DFT results

## Sr3Os2O10 (C2/m)
r2SCAN meta-GGA results
calculated minimum direct band gap: 0.72 eV
calculated band gap including spin-orbit coupling: 0.54 eV

## Cd2ScNbO6 (P21/c, No. 14)
r2SCAN meta-GGA results
calculated minimum direct band gap: 3.30 eV